First-principles data

We ran r²SCAN on B2 MnZn in Pm-3m (remark: metallic, and in good metals electrons carry most of the heat) and found that its bulk-to-shear modulus ratio is 2.51, its speed of longitudinal sound waves is 4.51 km s⁻¹, its transverse elastic wave velocity v_t is 2.30 km s⁻¹, its average sound velocity is 2.58 km s⁻¹, its Debye temperature T_D is 318 K and its theoretical minimum κ_L is 0.87 W/m-K.